crystal  symmetry  theory  Fermi-level density of states g(EF) in the presence of SOC [per eV per atom]
hexagonal SnCu2Ba  P63/mmc  DFT (r2SCAN)  0.36